compound; space group; case; observed; theory; remark; result
ZrN (zirconium(III) nitride); P6₃/mmc, no. 194; -; -; GGA-PBEsol; doubtful; mean magnitude of the group velocity on the Fermi surface 4.612 10⁵ m/s
trirutile Ta₂VO₆; -; AFM, alternating (001) planes; -; r²SCAN0; -; net spin moment 0.00 μB per atom
Al₂InGaO₆; P6̄m2, no. 187; -; -; SevenNet-0 (machine-learned potential); without LO-TO splitting; ω_max(Γ) 813 1/cm
La₄ZrSi₂O₁₂; R3̄, no. 148; -; -; GGA-PBEsol; -; mean atomic volume 11.6 Å^3/atom
HfZrTi₂O₈; Pm, no. 6; -; -; MACE-MPA-0 (machine-learned potential); -; formation energy from the elements -3.34 eV per atom
SrCdAsBr; Pmm2, no. 25; same cell size and shape as SrCdAsI; -; GGA-PBEsol; without LO-TO splitting; ω_max(Γ) 241 1/cm
half-Heusler TbNiSb; -; -; -; PET-OMat-S (machine-learned potential); -; "speed of sound (longitudinal, polycrystalline) 4.482 km s⁻¹; transverse elastic wave velocity in the polycrystal 2.628 km s⁻¹; Debye temperature ΘD from the average sound velocity 311.9 K"
BaCuSF (barium copper sulfide fluoride); P4/nmm, no. 129; -; band gap 3.2 eV (P4/nmm, 298 K, bulk, undoped); HSE; -; computed energy gap 2.74 eV
Ge₂SiN₄; R3m, no. 160; (0001)-plane biaxial strain: +0.75%; -; PET-OMat-S (machine-learned potential); -; "elastic strain energy 2.020 meV per atom; average in-plane stress (σxx + σyy)/2 (tensile > 0) 4.506 GPa"
HfZr₂TiN₄; C2/m, no. 12; [001] axis strained uniaxially by +2%; -; r²SCAN; -; "lattice parameter along the a axis 10.49 Å; unit-cell edge length b 3.162 Å; c lattice constant 5.613 Å; ρ 8.426 g/cm3; average nearest-neighbor distance 2.221 Å; distance from hafnium to the closest atom in its first coordination shell 2.217 Å"
FeCoPtNi; Pmmm; -0.8% biaxial strain in the (010) plane; -; revTPSS; -; "N(E) within ~0.2 eV of EF 0.563 states/eV per atom; mean magnitude of the group velocity on the Fermi surface 4.349 10⁵ m/s; spin polarization ratio near the Fermi energy -35.14 %; maximum local spin moment 2.898 μB"
beta-tritin tetranitride; P6₃/m, no. 176; -; -; PET-MAD-S 1.6 (machine-learned potential); without LO-TO splitting; ω_max(Γ) 755 1/cm
W₂S₃Se; -; 2D sheet; -; r²SCAN; -; electron effective mass m* 0.31 mₑ
In7P3Sb4; R3m; -; -; PET-MAD-S 1.6+D3(BJ) (machine-learned potential); -; bulk elastic modulus 52 GPa
NaYZr₂O₆; Amm2, no. 38; initial space group Amm2; -; HSE06@PBE; -; computed energy gap 4.94 eV
In₂AlN₃; P3̄m1, no. 164; at a pressure of 8 GPa; -; WC; -; mean atomic volume 10.8 Å^3/atom